Q: What does MS0 give for Ruddlesden-Popper K$_{3}$Zn$_{2}$F$_{7}$?
A: The formation energy from the elements is -2.62 eV atom⁻¹.

Task: estimate the BLYP result for Mg$_{2}$SiO$_{4}$ (Cmc2$_{1}$) (pressure: 20 GPa).
Answer: calculated band gap 5.31 eV
As measured, Mg2SiO4 (forsterite, Pnma) at ambient pressure has a band gap of 8.8 eV (298 K, approximate value).